Simulation summary

cubic CrNiRuAl intermetallic (F-43m); r²SCAN; interband ε2 at 3 eV 17; interband ε2 at 5 eV 7.1
monoclinic La3NiPd intermetallic (P2_1/m); r²SCAN; interband ε2 at 3 eV 10; interband ε2 at 5 eV 5.8